DFT results

HSE06 on r2SCAN geometries predicts that an In atom (bonded to 6 O; 3.58 Å from the defect) at interstitial H (charge +1; as a hydroxyl; nearest metals Zn at 2.4 Å, In at 2.6 Å, Ga at 2.6 Å, In at 2.8 Å and In at 2.9 Å) in amorphous InGaZnO4 (cooled at 270 K/ps) (remark: such values missed their lab check, which had only other elements; a learned potential made the glass) has a ¹¹⁵In quadrupolar coupling constant C_Q of -97 MHz. PBE0-D3(BJ)//ωB97X-D3(BJ) gives the gas-phase dissociative ionization e⁻ + InH2(SiMe3) → InH2 + SiMe3⁺ + 2 e⁻ (remark: not checked against measurements) a thermodynamic energy threshold E_thr at 0 K of 8.82 eV. r2SCAN-D4//ωB97X-D3(BJ) predicts that the gas-phase dissociative ionization e⁻ + Ti(NH2)(NMe2)2 → Ti(NMe2)2⁺ + NH2 + 2 e⁻ (remark: not checked against measurements) has a thermodynamic energy threshold E_thr at 0 K of 9.74 eV. r2SCAN on HSE06 geometries gives a complex of an O vacancy defect and Al substituting for Hf in monoclinic HfO2 (P21/c, No. 14) (charge 0, spin 1/2, on the O site with 3 Hf at a mean 2.08 Å, about C1 symmetry, nucleus: O with 3 Hf at 2.05 to 2.13 Å, 4.51 Å from the atom with the most spin) a ¹⁷O quadrupole coupling constant of 1.86 MHz and a net spin within the atom's Voronoi cell of 0.055 electrons.